Simulation summary

formula  symmetry  system  functional  remark  result
ordered Sn0.25Si0.75  P-4m2  1 GPa  DFT-r2SCAN  without LO-TO splitting  highest zone-center phonon frequency 466 cm⁻¹
silver copper iodide (AgCu2I4)  P-42m  -1.2% biaxial strain parallel to (001)  PET-MAD-S 1.6 (machine-learned potential)  -  lowest optical phonon at the zone centre (negative if imaginary) 42.11 cm⁻¹
FrCs2I2Br  Cm  -  DFT-PBEsol  -  elastic Debye temperature 92.48 K
CdZn4S4Se  R3m  -  DFT-PBEsol  -  mean electron effective mass 0.14 electron masses
ZnN6  P21/c  -  PBEsol+D3(BJ)  -  theoretical smallest direct gap 3.852 eV
Li-Hf-Pt-In compound LiHfPtIn  F-43m  -  DFT-PBEsol  -  volume 17 Å³ per atom
Mo-Pt compound MoPt2  Immm  -1.5% [100] uniaxial strain  BEEF-vdW  -  lowest optical phonon at the zone centre (negative if imaginary) 103.6 cm⁻¹
Hf-Zr-Cr-Mo compound HfZrCrMo3  R3m  -  DFT-PBEsol  -  longitudinal speed of sound in a polycrystal 5.394 km/s; transverse speed of sound in a polycrystal 2.550 km/s; elastic Debye temperature 333.0 K
La-Sc-In-Ga compound La2Sc4InGa5  I4/mmm  -  vdW-DF-cx  doubtful: it includes the strain energy of another functional's geometry  energy of mixing from LaSc2In3 and LaSc2Ga3 in the P4/mmm structure 13.28 meV/atom
Pt4AlGa3Ge4  P-43m  +1% uniaxial strain along [001]  DFT-r2SCAN  -  volume 18 Å³ per atom
GaCl (gallium monochloride)  Cmcm  -  rVV10  doubtful  lattice constant b 11.39 Å
ZrAu4Zn3  P4/mmm  -  DFT-HSE06  doubtful: it includes the strain energy of another functional's geometry  formation energy -0.3 eV per atom
Mg-Cu-Al-Zn compound Mg8Cu2AlZn  P422  -  MS-PBEl  -  density of states within about 0.4 eV of the Fermi level 0.364 states/eV per atom
Ti-Cu-In compound Ti2CuIn  P4/mmm  -  DFT-PBEsol  -  volume 16 Å³ per atom
orthorhombic antimony(III) selenide  -  +1% [001] uniaxial strain  MACE-MPA-0+D3(BJ) (machine-learned potential)  -  lowest optical phonon at the zone centre (negative if imaginary) 18.46 cm⁻¹
Ni5GeSi  P4/mmm  -  DFT-PBEsol  -  lowest optical phonon at the zone centre (negative if imaginary) 144.1 cm⁻¹; resistivity from phonons at 300 K (in the basal plane) 16.82 μΩ cm; resistivity from phonons at 300 K (along c) 13.49 μΩ cm; electron-phonon coupling constant λ 0.108; electrons' mean free path at 300 K 17.79 nm